First-principles data

When the reaction HCOOH* + O* → HCOO* + OH* on Mo(321) is calculated with RPBE//rev-vdW-DF2, the activation barrier from the separately adsorbed reactants is 0.40 eV.
We ran rev-vdW-DF2 on the reaction ScCl₃* + AlI₂* → AlClI₂* + ScCl₂* on the Al/Sc-terminated Al₃Sc(111) surface (remark: this method missed its lab check; the barrier may be too low, as DFT didn't follow the whole path; the top lies below the separated reactants or products) and found that its activation barrier from the separately adsorbed reactants is 0.51 eV.
We ran optB88-vdW//rev-vdW-DF2 on SiN(CH₃)₂* + H* → HN(CH₃)₂* + Si* on NiSi (111), mixed Ni–Si terminated surface (remark: the same calculation in rev-vdW-DF2 missed its lab check; the saddle is only one stage's, and another may be higher; a much lower path may exist; DFT didn't follow the whole path) and found that its activation barrier from the separately adsorbed reactants is 1.79 eV.
We ran rev-vdW-DF2 on the reaction Ru(cod)(CO)3* + O* → Ru(CO)3* + cyclo[CH(O)CH2CH2CHCHCH2CH2CH]* on Ru(0001) (cod: 1,5-cyclooctadiene) (remark: this method missed its lab check; a ligand is bound by another atom than usual; the barrier may be too low, as DFT didn't follow the whole path; a much lower path may exist; only an estimate, as no saddle converged) and found that its activation barrier from the separately adsorbed reactants is 3.82 eV.
We ran RPBE//rev-vdW-DF2 on the reaction Ir(EtCp)(chd)* + O* → Ir(cyclo[C(CHCH3)CHCHCHCH])(chd)* + OH* on Ir(111) (chd: 1,3-cyclohexadiene) and found that its activation barrier from the separately adsorbed reactants is 1.09 eV.
When the reaction Si2H6* + Cl* → SiH3SiH2* + HCl* on Co/Si-terminated CoSi(100) is calculated with RPBE//rev-vdW-DF2, the activation barrier from the separately adsorbed reactants is 0.86 eV.
We ran optB88-vdW//rev-vdW-DF2 on the step from cyclo[CCH(O)CHCHCHCH]* and O* (initial state) to cyclo[CCCH(O)CHCHCH]* and OH* (final state) on the Rh(211) facet (remark: the same calculation in rev-vdW-DF2 missed its lab check) and found that its activation barrier from the separately adsorbed reactants is 1.14 eV.
We ran RPBE//rev-vdW-DF2 on the reaction AlCl₂* + CoCl₂* → AlCl₃* + CoCl* on the Al/Co-terminated CoAl(110) surface (remark: the program warned about an electronic state; only an estimate, as no saddle converged; the top lies below the separated reactants or products) and found that its activation barrier from the separately adsorbed reactants is -0.02 eV.
When Al(CH₃)₂* + TaBr₅* -> Al(CH₃)₂Br* + TaBr₄* on Al-terminated Al₃Ta (110) is calculated with r2SCAN+rVV10//rev-vdW-DF2 (remark: the same calculation in rev-vdW-DF2 missed its lab check; a lower minimum lies just before the saddle), the activation barrier from the separately adsorbed reactants is 0.03 eV.
When the reaction of adsorbed Al(CH₃)₂ with adsorbed WOF₄ to form adsorbed Al(CH₃)₂F and WOF₃ on W(110) is calculated with r2SCAN+rVV10//rev-vdW-DF2 (remark: the same calculation in rev-vdW-DF2 missed its lab check; only an estimate, as no saddle converged), the activation barrier from the separately adsorbed reactants is 0.04 eV.
We ran rev-vdW-DF2 on CH₃C(CH₃)NC(CH₃)NC(CH₂)CH₂* + O* → CH₃C(CH₂)NC(CH₃)NC(CH₂)CH₂* + OH* on Cu(111) (remark: this method missed its lab check) and found that its activation barrier from the separately adsorbed reactants is 0.20 eV.
When the reaction Ni(dmap)* + H* → Ni* + Hdmap* on Ni-terminated δ-Ni2Si(100) (axes b < a < c) (Hdmap: 1-dimethylamino-2-propanol, dmap: 1-dimethylamino-2-propoxide) is calculated with r2SCAN+rVV10//rev-vdW-DF2 (remark: the same calculation in rev-vdW-DF2 missed its lab check; the saddle is only one stage's, and another may be higher; DFT didn't follow the whole path), the activation barrier from the separately adsorbed reactants is 1.34 eV.